Relaxed structures from a DFT study of interstitial O at the threading edge (a-type) dislocation in SiC (P63mc)

They can include metastable forms and reference structures, such as a clean host or a free molecule. Learned potentials proposed many of the starting structures, and made any amorphous part.

The defect in the perfect supercell (C240OSi240), relaxed in r2SCAN:
481
Lattice="15.3883 -15.992 0 15.3883 15.992 0 0 0 10.0766" pbc="T T T"
Si 7.696 -7.997 -0.001
Si 6.156 -5.335 0.004
Si 24.622 -5.335 0.004
Si 4.609 -2.672 0.006
Si 7.687 -2.665 0.001
Si 23.091 -2.665 0.001
Si 26.169 -2.672 0.006
Si 10.767 2.659 0
Si 13.848 2.657 0.001
Si 16.93 2.657 0.001
Si 20.011 2.659 0
Si 9.228 5.323 0
Si 12.307 5.317 0.003
Si 15.389 5.316 0.004
Si 18.471 5.317 0.003
Si 21.55 5.323 0
Si 7.694 7.995 -0.001
Si 10.765 7.978 0.005
Si 13.847 7.972 0.009
Si 16.932 7.972 0.009
Si 20.013 7.978 0.005
Si 12.299 10.626 0.015
Si 15.389 10.623 0.015
Si 18.48 10.626 0.015
Si 13.827 13.25 0.071
Si 16.952 13.25 0.071
C 15.389 15.98 1.845
C 13.848 -13.312 1.861
C 16.931 -13.312 1.861
C 12.31 -10.647 1.875
C 15.389 -10.644 1.868
C 18.469 -10.647 1.875
C 7.696 -7.997 1.888
C 10.771 -7.987 1.883
C 13.849 -7.983 1.878
C 16.929 -7.983 1.878
C 20.008 -7.987 1.883
C 6.156 -5.335 1.893
C 9.231 -5.327 1.887
C 12.309 -5.322 1.883
C 15.389 -5.321 1.882
C 18.47 -5.322 1.883
C 21.548 -5.327 1.887
C 24.623 -5.335 1.893
C 4.613 -2.672 1.895
C 7.689 -2.665 1.889
C 10.768 -2.662 1.887
C 13.849 -2.661 1.885
C 16.93 -2.661 1.885
C 20.011 -2.662 1.887
C 23.089 -2.665 1.889
C 26.165 -2.672 1.895
C 3.067 -0.001 1.879
C 6.146 -0.001 1.886
C 9.226 -0.001 1.887
C 12.307 0 1.887
C 15.389 0 1.887
C 18.471 0 1.887
C 21.552 -0.001 1.887
C 24.632 -0.001 1.886
C 27.711 -0.001 1.879
C 4.612 2.669 1.88
C 7.688 2.664 1.886
C 10.768 2.661 1.888
C 13.849 2.66 1.889
C 16.93 2.66 1.89
C 20.011 2.661 1.888
C 23.09 2.664 1.886
C 26.167 2.669 1.88
C 6.153 5.333 1.883
C 9.229 5.325 1.889
C 12.308 5.321 1.892
C 15.389 5.32 1.893
C 18.47 5.321 1.892
C 21.55 5.325 1.889
C 24.625 5.333 1.883
C 7.694 7.995 1.888
C 10.768 7.984 1.893
C 13.848 7.981 1.897
C 16.93 7.981 1.897
C 20.011 7.984 1.893
C 12.305 10.643 1.904
C 15.389 10.64 1.903
C 18.473 10.643 1.904
C 13.833 13.293 1.939
C 16.945 13.293 1.939
Si 15.389 -14.206 2.468
Si 13.851 -11.532 2.497
Si 16.927 -11.532 2.497
Si 9.236 -8.882 2.516
Si 12.311 -8.871 2.509
Si 15.389 -8.868 2.506
Si 18.467 -8.871 2.509
Si 21.542 -8.882 2.516
Si 7.696 -6.22 2.52
Si 10.771 -6.211 2.515
Si 13.85 -6.207 2.512
Si 16.929 -6.207 2.512
Si 20.008 -6.211 2.516
Si 23.083 -6.22 2.52
Si 6.154 -3.556 2.524
Si 9.229 -3.55 2.519
Si 21.549 -3.55 2.519
Si 24.625 -3.556 2.524
Si 12.309 -3.547 2.516
Si 15.389 -3.546 2.515
Si 18.47 -3.547 2.516
Si 1.534 -0.9 2.51
Si 4.607 -0.891 2.517
Si 7.687 -0.888 2.518
Si 10.767 -0.887 2.518
Si 13.848 -0.886 2.518
Si 16.93 -0.886 2.518
Si 20.012 -0.887 2.518
Si 23.092 -0.888 2.519
Si 26.171 -0.891 2.517
Si 29.245 -0.9 2.51
Si 3.071 1.78 2.505
Si 6.148 1.777 2.515
Si 9.227 1.775 2.518
Si 12.308 1.774 2.52
Si 15.389 1.774 2.52
Si 18.471 1.774 2.52
Si 21.552 1.775 2.518
Si 24.631 1.777 2.515
Si 27.708 1.78 2.505
Si 4.613 4.447 2.51
Si 7.689 4.44 2.517
Si 10.767 4.436 2.521
Si 13.848 4.435 2.522
Si 16.93 4.435 2.522
Si 20.011 4.436 2.521
Si 23.09 4.44 2.517
Si 26.166 4.447 2.51
Si 9.228 7.1 2.521
Si 12.307 7.096 2.525
Si 15.389 7.095 2.527
Si 18.471 7.096 2.525
Si 21.55 7.1 2.521
Si 10.766 9.759 2.527
Si 13.847 9.755 2.532
Si 16.932 9.755 2.532
Si 20.012 9.759 2.527
Si 12.3 12.418 2.549
Si 15.389 12.414 2.544
Si 18.479 12.418 2.549
C 15.389 -14.161 4.358
C 13.848 -11.514 4.387
C 16.93 -11.514 4.387
C 9.236 -8.88 4.41
C 12.309 -8.863 4.403
C 15.389 -8.859 4.399
C 18.469 -8.863 4.403
C 21.543 -8.88 4.41
C 7.695 -6.218 4.415
C 10.77 -6.207 4.41
C 13.849 -6.202 4.406
C 16.93 -6.202 4.406
C 20.009 -6.207 4.41
C 23.084 -6.218 4.415
C 6.15 -3.555 4.42
C 24.628 -3.555 4.42
C 9.228 -3.548 4.413
C 12.308 -3.544 4.411
C 15.389 -3.543 4.41
C 18.47 -3.544 4.411
C 21.55 -3.548 4.414
C 1.53 -0.898 4.418
C 4.605 -0.89 4.413
C 7.686 -0.887 4.413
C 10.767 -0.885 4.413
C 13.848 -0.884 4.412
C 16.93 -0.884 4.412
C 20.012 -0.885 4.413
C 23.093 -0.887 4.413
C 26.173 -0.89 4.413
C 29.249 -0.898 4.418
C 3.07 1.784 4.402
C 6.148 1.778 4.41
C 9.227 1.776 4.412
C 12.308 1.776 4.414
C 15.389 1.776 4.414
C 18.471 1.776 4.414
C 21.551 1.776 4.412
C 24.631 1.778 4.41
C 27.708 1.784 4.402
C 7.689 4.441 4.411
C 10.768 4.437 4.415
C 13.848 4.436 4.417
C 16.93 4.436 4.417
C 20.011 4.437 4.415
C 23.09 4.441 4.411
C 4.613 4.45 4.406
C 26.165 4.45 4.406
C 9.228 7.101 4.415
C 12.307 7.097 4.42
C 15.389 7.096 4.421
C 18.471 7.097 4.419
C 21.55 7.101 4.415
C 10.767 9.76 4.42
C 13.848 9.756 4.427
C 16.931 9.756 4.427
C 20.012 9.76 4.42
C 12.309 12.422 4.437
C 15.389 12.411 4.433
C 18.47 12.422 4.437
Si 15.389 -15.934 4.956
Si 13.846 -13.282 5.006
Si 16.933 -13.282 5.006
Si 12.308 -10.636 5.024
Si 15.389 -10.632 5.018
Si 18.47 -10.636 5.024
Si 7.697 -7.996 5.037
Si 10.77 -7.982 5.032
Si 13.849 -7.976 5.027
Si 16.93 -7.977 5.027
Si 20.008 -7.982 5.032
Si 6.156 -5.333 5.042
Si 9.231 -5.324 5.037
Si 12.309 -5.319 5.033
Si 15.389 -5.318 5.032
Si 18.47 -5.319 5.033
Si 21.548 -5.324 5.037
Si 24.622 -5.333 5.042
Si 4.611 -2.667 5.049
Si 7.688 -2.663 5.039
Si 10.768 -2.66 5.036
Si 13.848 -2.659 5.035
Si 16.93 -2.659 5.035
Si 20.011 -2.66 5.036
Si 23.09 -2.663 5.039
Si 26.168 -2.667 5.049
Si 3.066 0.003 5.032
Si 6.145 0.001 5.035
Si 9.226 0 5.037
Si 12.307 0.001 5.037
Si 15.389 0.001 5.037
Si 18.471 0.001 5.037
Si 21.553 0 5.037
Si 24.634 0.001 5.035
Si 27.713 0.003 5.032
Si 4.611 2.672 5.03
Si 7.688 2.664 5.035
Si 10.767 2.661 5.038
Si 13.848 2.66 5.039
Si 16.93 2.66 5.039
Si 20.011 2.661 5.038
Si 23.091 2.664 5.035
Si 26.168 2.672 5.03
Si 6.153 5.335 5.033
Si 9.228 5.325 5.038
Si 12.308 5.321 5.041
Si 15.389 5.32 5.042
Si 18.471 5.321 5.041
Si 21.55 5.325 5.038
Si 24.626 5.335 5.033
Si 7.693 7.996 5.038
Si 10.767 7.984 5.042
Si 13.847 7.979 5.046
Si 16.931 7.979 5.046
Si 20.011 7.984 5.042
Si 12.305 10.641 5.048
Si 18.474 10.641 5.048
Si 13.86 13.305 5.05
Si 16.919 13.305 5.05
Si 15.389 10.635 5.055
C 15.389 -15.552 6.768
C 13.81 -13.192 6.891
C 16.968 -13.192 6.891
C 12.294 -10.608 6.913
C 15.389 -10.61 6.907
C 18.485 -10.608 6.913
C 7.695 -7.995 6.926
C 10.764 -7.973 6.92
C 13.847 -7.969 6.916
C 16.931 -7.969 6.916
C 20.014 -7.973 6.92
C 6.155 -5.333 6.93
C 9.228 -5.321 6.925
C 12.308 -5.317 6.922
C 15.389 -5.316 6.92
C 18.471 -5.317 6.922
C 21.55 -5.321 6.925
C 24.624 -5.333 6.931
C 4.599 -2.664 6.938
C 7.684 -2.662 6.928
C 10.766 -2.66 6.925
C 13.848 -2.659 6.924
C 16.93 -2.659 6.924
C 20.012 -2.66 6.925
C 23.094 -2.662 6.928
C 26.179 -2.664 6.938
C 3.049 0.007 6.92
C 6.143 0.001 6.924
C 9.225 0 6.926
C 12.307 0 6.926
C 15.389 0 6.926
C 18.471 0 6.926
C 21.554 0 6.926
C 24.636 0.001 6.924
C 27.73 0.007 6.921
C 4.615 2.676 6.919
C 7.69 2.663 6.923
C 10.768 2.66 6.926
C 13.848 2.659 6.928
C 16.93 2.659 6.928
C 20.011 2.66 6.926
C 23.089 2.663 6.923
C 26.164 2.676 6.919
C 6.156 5.337 6.922
C 9.228 5.322 6.926
C 12.307 5.317 6.93
C 15.389 5.316 6.931
C 18.471 5.317 6.93
C 21.55 5.322 6.926
C 24.622 5.337 6.922
C 7.695 7.997 6.926
C 10.763 7.975 6.93
C 13.846 7.971 6.935
C 16.933 7.971 6.935
C 20.015 7.975 6.93
C 12.289 10.612 6.934
C 15.389 10.615 6.946
C 18.49 10.612 6.934
C 13.831 13.223 6.94
C 16.948 13.223 6.94
Si 12.286 -12.37 7.542
Si 15.389 -12.375 7.535
Si 18.493 -12.37 7.542
Si 13.844 -9.74 7.544
Si 16.934 -9.74 7.544
Si 15.389 -7.089 7.549
Si 1.591 1.059 7.51
Si 29.188 1.059 7.51
Si 10.761 -9.744 7.55
Si 20.017 -9.744 7.55
Si 9.228 -7.096 7.555
Si 12.307 -7.091 7.551
Si 18.472 -7.091 7.551
Si 21.55 -7.096 7.555
Si 4.616 -4.45 7.566
Si 26.162 -4.45 7.566
Si 7.69 -4.439 7.559
Si 10.768 -4.435 7.555
Si 13.848 -4.433 7.553
Si 16.93 -4.433 7.553
Si 20.011 -4.435 7.555
Si 23.089 -4.439 7.559
Si 3.046 -1.783 7.577
Si 6.142 -1.776 7.561
Si 9.225 -1.775 7.557
Si 12.307 -1.775 7.556
Si 15.389 -1.775 7.556
Si 18.471 -1.775 7.556
Si 21.553 -1.775 7.557
Si 24.636 -1.776 7.561
Si 27.732 -1.783 7.577
Si 4.605 0.893 7.552
Si 7.685 0.888 7.556
Si 10.766 0.885 7.557
Si 13.848 0.884 7.558
Si 16.93 0.884 7.558
Si 20.012 0.885 7.557
Si 23.094 0.888 7.556
Si 26.174 0.893 7.552
Si 9.228 3.547 7.557
Si 12.308 3.543 7.559
Si 15.389 3.542 7.56
Si 18.471 3.543 7.559
Si 21.55 3.547 7.557
Si 6.155 3.558 7.552
Si 24.623 3.558 7.552
Si 7.695 6.219 7.556
Si 10.766 6.203 7.561
Si 13.848 6.198 7.564
Si 16.931 6.198 7.564
Si 20.012 6.203 7.561
Si 23.084 6.219 7.556
Si 12.299 8.847 7.567
Si 15.389 8.844 7.57
Si 18.48 8.847 7.567
Si 9.234 8.879 7.561
Si 21.545 8.879 7.561
Si 13.817 11.46 7.573
Si 16.961 11.46 7.573
Si 15.389 13.791 7.737
O 15.389 15.377 7.697
C 12.309 -12.42 9.436
C 15.389 -12.417 9.43
C 18.47 -12.42 9.436
C 10.769 -9.761 9.444
C 13.848 -9.756 9.438
C 16.931 -9.756 9.438
C 20.01 -9.761 9.445
C 9.23 -7.102 9.45
C 12.308 -7.097 9.445
C 15.389 -7.096 9.444
C 18.47 -7.097 9.445
C 21.549 -7.101 9.45
C 10.768 -4.438 9.45
C 13.849 -4.436 9.448
C 16.93 -4.436 9.448
C 20.01 -4.438 9.45
C 1.535 0.906 9.407
C 4.607 0.888 9.446
C 26.171 0.888 9.446
C 29.243 0.906 9.407
C 6.153 3.556 9.447
C 24.626 3.556 9.447
C 4.614 -4.452 9.46
C 26.165 -4.452 9.46
C 7.69 -4.441 9.454
C 23.088 -4.441 9.454
C 3.056 -1.792 9.469
C 6.146 -1.779 9.455
C 9.226 -1.777 9.452
C 12.307 -1.777 9.45
C 15.389 -1.776 9.45
C 18.471 -1.777 9.451
C 21.552 -1.777 9.452
C 24.633 -1.779 9.455
C 27.722 -1.792 9.469
C 7.686 0.886 9.45
C 10.767 0.884 9.452
C 13.848 0.883 9.452
C 16.93 0.883 9.452
C 20.012 0.884 9.452
C 23.092 0.886 9.45
C 9.228 3.547 9.451
C 12.308 3.543 9.454
C 15.389 3.542 9.455
C 18.47 3.543 9.454
C 21.55 3.547 9.451
C 7.695 6.218 9.451
C 10.768 6.204 9.455
C 13.848 6.2 9.458
C 16.93 6.2 9.458
C 20.011 6.204 9.455
C 23.084 6.218 9.451
C 9.235 8.879 9.455
C 12.304 8.855 9.462
C 15.389 8.852 9.464
C 18.474 8.855 9.462
C 21.544 8.879 9.455
C 13.835 11.492 9.47
C 16.943 11.492 9.47
C 15.389 14.023 9.599
Si 15.389 15.928 9.977
Si 13.853 -13.314 10.053
Si 16.925 -13.314 10.053
Si 12.31 -10.646 10.065
Si 15.389 -10.643 10.058
Si 18.469 -10.646 10.065
Si 10.77 -7.986 10.071
Si 13.849 -7.983 10.066
Si 16.93 -7.983 10.066
Si 20.008 -7.986 10.071
Si 9.23 -5.327 10.075
Si 12.309 -5.323 10.072
Si 15.389 -5.322 10.07
Si 18.47 -5.323 10.072
Si 21.548 -5.327 10.075
Si 10.767 -2.663 10.075
Si 13.848 -2.662 10.073
Si 16.93 -2.662 10.073
Si 20.011 -2.663 10.075
Si 3.06 0.002 10.061
Si 6.145 0 10.074
Si 9.226 -0.001 10.075
Si 12.307 -0.002 10.075
Si 15.389 -0.002 10.075
Si 18.471 -0.002 10.075
Si 21.553 -0.001 10.075
Si 24.633 0 10.074
Si 27.718 0.002 10.061
Si 4.611 2.67 10.067
Si 7.688 2.663 10.074
Si 23.091 2.663 10.074
Si 26.168 2.67 10.067
Si 6.154 5.334 10.071
Si 24.625 5.334 10.071

The defect in the perfect supercell (C240OSi240, charge +2, net moment 1.6 μB), relaxed in r2SCAN:
481
Lattice="15.3883 -15.992 0 15.3883 15.992 0 0 0 10.0766" pbc="T T T"
Si 7.7 -8.002 0.002
Si 6.169 -5.352 0.009
Si 9.236 -5.328 0.002
Si 24.619 -5.328 0.002
Si 4.651 -2.725 0.018
Si 7.701 -2.668 0.008
Si 10.771 -2.658 0.002
Si 23.084 -2.658 0.002
Si 26.154 -2.669 0.008
Si 6.162 -0.005 0.011
Si 9.232 0.003 0.004
Si 12.308 0.007 0.001
Si 15.387 0.008 0
Si 18.468 0.008 0
Si 21.547 0.006 0.001
Si 24.623 0.003 0.004
Si 27.693 -0.006 0.01
Si 7.69 2.67 -0.001
Si 10.768 2.669 0.001
Si 13.847 2.668 0.001
Si 16.927 2.668 0.002
Si 20.008 2.668 0.002
Si 23.087 2.668 0.001
Si 26.165 2.67 -0.001
Si 12.307 5.33 0.002
Si 15.387 5.328 0.003
Si 18.468 5.328 0.003
Si 21.548 5.329 0.002
Si 10.766 7.991 0.002
Si 13.846 7.987 0.005
Si 16.928 7.985 0.007
Si 20.01 7.986 0.005
Si 12.298 10.64 0.008
Si 15.383 10.638 0.012
Si 18.472 10.638 0.012
Si 13.817 13.267 0.018
Si 16.928 13.276 0.02
Si 3.205 -0.165 0.109
Si 15.261 15.828 0.109
C 16.927 -13.353 1.8
C 13.853 -13.323 1.874
C 12.315 -10.655 1.878
C 15.383 -10.641 1.859
C 18.472 -10.64 1.859
C 7.7 -7.999 1.89
C 10.775 -7.991 1.884
C 13.848 -7.981 1.876
C 16.928 -7.977 1.872
C 20.007 -7.98 1.876
C 23.08 -7.991 1.884
C 6.163 -5.342 1.897
C 9.236 -5.329 1.89
C 12.31 -5.32 1.884
C 15.388 -5.316 1.881
C 18.467 -5.316 1.881
C 21.545 -5.32 1.885
C 24.62 -5.33 1.89
C 4.629 -2.687 1.909
C 7.697 -2.668 1.897
C 10.771 -2.66 1.89
C 13.848 -2.656 1.886
C 16.927 -2.655 1.885
C 20.007 -2.656 1.886
C 23.084 -2.66 1.89
C 26.159 -2.668 1.897
C 6.157 -0.006 1.899
C 9.231 0.003 1.892
C 12.308 0.006 1.889
C 15.387 0.007 1.888
C 18.468 0.007 1.888
C 21.547 0.005 1.889
C 24.624 0.003 1.891
C 27.698 -0.006 1.899
C 4.614 2.669 1.874
C 7.689 2.668 1.887
C 10.767 2.668 1.889
C 13.847 2.668 1.889
C 16.928 2.668 1.889
C 20.008 2.668 1.889
C 23.088 2.668 1.889
C 26.166 2.668 1.887
C 6.152 5.337 1.878
C 9.228 5.332 1.886
C 12.307 5.33 1.89
C 15.387 5.329 1.891
C 18.468 5.329 1.891
C 21.548 5.33 1.89
C 24.627 5.332 1.886
C 10.767 7.993 1.89
C 13.847 7.99 1.893
C 16.928 7.99 1.895
C 20.009 7.99 1.893
C 15.386 10.649 1.9
C 18.469 10.649 1.9
C 12.304 10.65 1.897
C 13.838 13.305 1.909
C 16.928 13.306 1.906
C 3.114 -0.05 1.962
C 15.353 15.942 1.961
Si 15.374 -14.231 2.488
Si 13.85 -11.54 2.504
Si 16.928 -11.518 2.467
Si 9.238 -8.883 2.519
Si 12.313 -8.874 2.511
Si 15.388 -8.859 2.503
Si 18.467 -8.859 2.503
Si 21.542 -8.874 2.512
Si 7.701 -6.224 2.525
Si 10.775 -6.213 2.518
Si 13.849 -6.203 2.513
Si 16.928 -6.199 2.51
Si 20.006 -6.203 2.513
Si 23.08 -6.213 2.518
Si 6.168 -3.569 2.535
Si 9.237 -3.553 2.524
Si 24.618 -3.553 2.524
Si 12.311 -3.544 2.519
Si 15.388 -3.54 2.516
Si 18.467 -3.54 2.516
Si 21.544 -3.544 2.519
Si 7.701 -0.89 2.528
Si 10.772 -0.883 2.522
Si 13.848 -0.879 2.52
Si 16.927 -0.878 2.519
Si 20.006 -0.879 2.52
Si 23.083 -0.883 2.522
Si 26.154 -0.89 2.528
Si 3.093 1.761 2.488
Si 6.157 1.777 2.518
Si 9.231 1.781 2.521
Si 12.308 1.782 2.521
Si 15.387 1.783 2.521
Si 18.468 1.783 2.521
Si 21.547 1.782 2.521
Si 24.625 1.78 2.521
Si 27.698 1.776 2.518
Si 7.691 4.447 2.516
Si 10.768 4.445 2.52
Si 13.847 4.444 2.522
Si 16.927 4.444 2.523
Si 20.008 4.444 2.522
Si 23.087 4.445 2.52
Si 26.164 4.447 2.515
Si 4.617 4.453 2.504
Si 9.229 7.109 2.519
Si 12.307 7.106 2.523
Si 15.387 7.105 2.525
Si 18.468 7.105 2.525
Si 21.549 7.106 2.523
Si 10.766 9.768 2.525
Si 13.845 9.764 2.529
Si 16.928 9.764 2.53
Si 20.011 9.764 2.529
Si 12.3 12.423 2.535
Si 15.382 12.421 2.537
Si 18.473 12.421 2.537
Si 1.539 -0.922 2.551
Si 4.65 -0.92 2.568
Si 29.205 -0.92 2.567
C 16.928 -11.515 4.345
C 15.394 -14.21 4.383
C 13.854 -11.542 4.398
C 9.238 -8.883 4.413
C 12.314 -8.877 4.405
C 15.388 -8.862 4.394
C 18.467 -8.862 4.394
C 21.541 -8.876 4.406
C 7.699 -6.221 4.418
C 10.774 -6.214 4.412
C 13.85 -6.204 4.405
C 16.928 -6.201 4.403
C 20.006 -6.204 4.406
C 23.081 -6.214 4.412
C 6.16 -3.56 4.427
C 9.234 -3.551 4.418
C 24.621 -3.551 4.418
C 12.31 -3.544 4.412
C 15.388 -3.54 4.409
C 18.467 -3.54 4.409
C 21.545 -3.544 4.412
C 1.539 -0.9 4.436
C 4.629 -0.9 4.449
C 7.694 -0.888 4.423
C 10.77 -0.883 4.416
C 13.848 -0.879 4.413
C 16.927 -0.878 4.412
C 20.007 -0.879 4.413
C 23.086 -0.883 4.416
C 26.162 -0.888 4.423
C 29.226 -0.9 4.449
C 3.073 1.782 4.383
C 6.15 1.777 4.413
C 9.228 1.78 4.415
C 12.307 1.782 4.414
C 15.387 1.783 4.414
C 18.468 1.783 4.414
C 21.548 1.782 4.414
C 24.627 1.78 4.415
C 27.705 1.777 4.413
C 4.613 4.45 4.398
C 7.689 4.446 4.41
C 10.768 4.445 4.414
C 13.847 4.445 4.416
C 16.928 4.445 4.416
C 20.008 4.445 4.416
C 23.088 4.444 4.414
C 26.166 4.445 4.409
C 9.229 7.109 4.413
C 12.307 7.107 4.417
C 15.387 7.107 4.419
C 18.468 7.106 4.419
C 21.548 7.107 4.417
C 10.768 9.771 4.418
C 13.847 9.769 4.422
C 16.928 9.769 4.424
C 20.008 9.769 4.422
C 12.307 12.432 4.427
C 15.387 12.433 4.432
C 18.468 12.433 4.432
Si 16.927 -13.276 4.945
Si 13.851 -13.32 5.021
Si 12.312 -10.653 5.028
Si 15.386 -10.634 5.002
Si 18.469 -10.634 5.003
Si 7.699 -7.998 5.041
Si 10.774 -7.991 5.034
Si 13.848 -7.978 5.026
Si 16.928 -7.974 5.022
Si 20.007 -7.978 5.026
Si 23.081 -7.991 5.035
Si 6.161 -5.338 5.047
Si 9.236 -5.329 5.041
Si 12.311 -5.32 5.035
Si 15.388 -5.315 5.03
Si 18.467 -5.315 5.03
Si 21.544 -5.32 5.034
Si 24.619 -5.329 5.041
Si 7.697 -2.667 5.047
Si 10.772 -2.66 5.04
Si 13.849 -2.656 5.036
Si 16.928 -2.654 5.035
Si 20.006 -2.656 5.036
Si 23.083 -2.66 5.04
Si 26.158 -2.667 5.047
Si 3.084 -0.003 5.023
Si 9.233 0.004 5.042
Si 12.309 0.005 5.039
Si 15.388 0.006 5.038
Si 18.467 0.006 5.038
Si 21.546 0.005 5.039
Si 24.622 0.003 5.042
Si 4.615 2.672 5.022
Si 7.692 2.669 5.036
Si 10.769 2.668 5.039
Si 13.848 2.668 5.04
Si 16.928 2.668 5.04
Si 20.008 2.667 5.04
Si 23.086 2.668 5.039
Si 26.163 2.669 5.036
Si 6.155 5.339 5.028
Si 9.23 5.333 5.037
Si 12.308 5.33 5.04
Si 15.387 5.329 5.042
Si 18.468 5.329 5.042
Si 21.548 5.33 5.04
Si 24.625 5.333 5.036
Si 10.768 7.994 5.041
Si 13.847 7.991 5.044
Si 16.928 7.99 5.046
Si 20.008 7.991 5.044
Si 12.306 10.654 5.047
Si 15.383 15.989 5.023
Si 4.622 -2.68 5.061
Si 6.162 0.002 5.055
Si 27.693 0.002 5.054
Si 15.387 10.651 5.05
Si 18.468 10.651 5.05
Si 13.845 13.312 5.061
Si 16.928 13.312 5.06
C 16.927 -13.222 6.801
C 15.404 -15.971 6.94
C 13.855 -13.318 6.918
C 12.314 -10.652 6.916
C 15.387 -10.621 6.892
C 18.468 -10.621 6.892
C 7.698 -7.996 6.928
C 10.774 -7.989 6.922
C 13.847 -7.973 6.913
C 16.927 -7.969 6.91
C 20.008 -7.973 6.913
C 23.082 -7.989 6.923
C 6.158 -5.333 6.934
C 9.233 -5.327 6.928
C 12.309 -5.317 6.922
C 15.388 -5.312 6.918
C 18.468 -5.313 6.918
C 21.546 -5.317 6.922
C 24.622 -5.327 6.928
C 4.614 -2.666 6.944
C 7.692 -2.663 6.934
C 10.769 -2.657 6.928
C 13.848 -2.654 6.924
C 16.928 -2.652 6.923
C 20.007 -2.654 6.924
C 23.086 -2.658 6.928
C 26.163 -2.663 6.934
C 3.063 0.021 6.94
C 6.147 0.006 6.942
C 9.227 0.005 6.931
C 12.307 0.007 6.927
C 15.387 0.008 6.926
C 18.468 0.008 6.926
C 21.548 0.007 6.927
C 24.628 0.005 6.931
C 27.708 0.006 6.942
C 4.612 2.674 6.918
C 7.689 2.669 6.925
C 10.767 2.669 6.927
C 13.847 2.669 6.927
C 16.927 2.669 6.928
C 20.008 2.669 6.927
C 23.088 2.669 6.927
C 26.166 2.669 6.925
C 6.153 5.34 6.917
C 9.229 5.334 6.924
C 12.308 5.331 6.928
C 15.387 5.33 6.93
C 18.468 5.33 6.93
C 21.547 5.331 6.928
C 24.626 5.333 6.924
C 10.769 7.996 6.928
C 13.848 7.993 6.932
C 16.928 7.992 6.933
C 20.008 7.993 6.932
C 12.31 10.659 6.934
C 15.388 10.656 6.938
C 18.468 10.656 6.938
C 13.854 13.326 6.944
C 16.928 13.323 6.951
Si 1.539 1.007 7.299
Si 12.311 -12.428 7.549
Si 15.376 -12.384 7.503
Si 18.48 -12.384 7.504
Si 13.843 -9.743 7.537
Si 16.928 -9.739 7.533
Si 20.012 -9.744 7.537
Si 15.387 -7.086 7.546
Si 18.469 -7.086 7.546
Si 6.156 3.565 7.55
Si 10.772 -9.766 7.552
Si 9.234 -7.105 7.558
Si 12.308 -7.092 7.551
Si 21.548 -7.092 7.551
Si 4.62 -4.453 7.571
Si 7.695 -4.443 7.564
Si 10.77 -4.434 7.558
Si 13.848 -4.429 7.554
Si 16.928 -4.428 7.552
Si 20.007 -4.43 7.554
Si 23.085 -4.435 7.558
Si 26.16 -4.443 7.564
Si 3.074 -1.785 7.58
Si 6.155 -1.778 7.57
Si 9.232 -1.773 7.563
Si 12.309 -1.77 7.558
Si 15.388 -1.769 7.556
Si 18.468 -1.769 7.556
Si 21.547 -1.77 7.558
Si 24.624 -1.773 7.562
Si 27.7 -1.779 7.569
Si 4.611 0.899 7.566
Si 7.691 0.894 7.564
Si 10.768 0.892 7.56
Si 13.847 0.892 7.559
Si 16.928 0.892 7.559
Si 20.008 0.892 7.559
Si 23.087 0.892 7.56
Si 26.164 0.893 7.563
Si 29.244 0.899 7.566
Si 9.23 3.557 7.557
Si 12.308 3.554 7.56
Si 15.387 3.553 7.56
Si 18.468 3.553 7.56
Si 21.547 3.554 7.56
Si 24.625 3.557 7.557
Si 7.694 6.226 7.553
Si 10.769 6.219 7.559
Si 13.847 6.215 7.562
Si 16.928 6.214 7.563
Si 20.008 6.215 7.562
Si 23.086 6.218 7.559
Si 9.233 8.887 7.558
Si 12.308 8.879 7.563
Si 15.387 8.875 7.566
Si 18.468 8.875 7.566
Si 21.547 8.879 7.563
Si 13.847 11.539 7.571
Si 16.928 11.535 7.573
Si 15.393 14.207 7.58
O 1.54 1.534 8.949
C 12.319 -12.435 9.444
C 15.359 -12.353 9.412
C 18.496 -12.353 9.413
C 10.773 -9.768 9.446
C 13.833 -9.734 9.431
C 16.927 -9.737 9.43
C 20.022 -9.734 9.431
C 12.304 -7.089 9.445
C 15.385 -7.086 9.44
C 18.47 -7.086 9.44
C 21.551 -7.089 9.445
C 13.847 -4.429 9.447
C 16.927 -4.428 9.446
C 20.008 -4.429 9.447
C 15.387 -1.768 9.45
C 18.468 -1.768 9.45
C 6.147 3.557 9.444
C 7.694 6.224 9.447
C 9.234 -7.105 9.452
C 4.632 -4.481 9.464
C 7.696 -4.444 9.458
C 10.769 -4.433 9.452
C 23.086 -4.433 9.452
C 26.159 -4.445 9.458
C 3.114 -1.873 9.473
C 6.157 -1.784 9.464
C 9.231 -1.773 9.456
C 12.308 -1.769 9.452
C 21.547 -1.77 9.452
C 24.624 -1.773 9.456
C 27.699 -1.784 9.464
C 4.591 0.881 9.466
C 7.687 0.891 9.457
C 10.767 0.892 9.454
C 13.847 0.892 9.452
C 16.928 0.892 9.452
C 20.008 0.892 9.452
C 23.088 0.892 9.454
C 26.168 0.891 9.457
C 29.264 0.881 9.466
C 9.227 3.555 9.451
C 12.306 3.554 9.453
C 15.387 3.553 9.454
C 18.468 3.552 9.454
C 21.549 3.553 9.453
C 24.628 3.555 9.451
C 10.768 6.216 9.452
C 13.847 6.213 9.455
C 16.928 6.212 9.456
C 20.008 6.213 9.455
C 23.088 6.216 9.452
C 9.233 8.887 9.452
C 12.304 8.87 9.457
C 15.387 8.869 9.46
C 18.469 8.869 9.46
C 21.551 8.87 9.457
C 13.836 11.511 9.464
C 16.928 11.517 9.466
C 15.353 14.119 9.473
C 1.539 0.41 9.763
Si 16.927 -13.053 10.026
Si 13.857 -13.315 10.069
Si 12.311 -10.649 10.066
Si 15.365 -10.587 10.052
Si 18.49 -10.587 10.053
Si 10.773 -7.988 10.073
Si 13.841 -7.965 10.065
Si 16.927 -7.962 10.061
Si 20.014 -7.965 10.065
Si 23.082 -7.988 10.073
Si 12.308 -5.315 10.073
Si 15.387 -5.311 10.07
Si 18.468 -5.311 10.07
Si 21.547 -5.315 10.073
Si 13.848 -2.653 10.075
Si 16.927 -2.652 10.074
Si 20.007 -2.653 10.075
Si 4.61 2.677 10.069
Si 6.156 5.343 10.066
Si 9.23 5.333 10.075
Si 24.625 5.333 10.075
